Calculated properties

Q: What does DFT (LDA) give for Ta2Mn (space group I4/mmm)?
A: The density of states within about 0.2 eV of the Fermi energy is 0.407 states/eV per atom and the Fermi-surface average of vF is 5.961 10⁵ m/s.